Calculations on TiGe (Pnma) with r2SCAN yield a net magnetic moment μ of 0.00 μB per atom.